DFT results

We ran DFT (r2SCAN) on Rb2PtH6 [Fm-3m] and found that its wavenumber of the most intense Raman band in the 1500–3000 cm⁻¹ region is 2130 1/cm, its Raman scattering efficiency of the strongest peak in the 1500–3000 cm⁻¹ range is 206.9 10⁻⁹ per cm and steradian, its differential Raman cross-section per unit volume summed over all non-LO lines between 1500 and 3000 cm⁻¹ is 284.6 10⁻⁹ per cm and steradian and its area of the dominant Raman band in the 1500–3000 cm⁻¹ window normalised to the whole-spectrum area is 26 %.
We ran DFT (r2SCAN) on tetragonal GaH₄Rb [I4₁/amd] and found that its wavenumber of the most intense Raman band in the 1500–3000 cm⁻¹ region is 1877 1/cm, its Raman scattering efficiency of the strongest peak in the 1500–3000 cm⁻¹ range is 427.6 10⁻⁹ per cm and steradian, its differential Raman cross-section per unit volume summed over all non-LO lines between 1500 and 3000 cm⁻¹ is 653.7 10⁻⁹ per cm and steradian and its area of the dominant Raman band in the 1500–3000 cm⁻¹ window normalised to the whole-spectrum area is 51 %.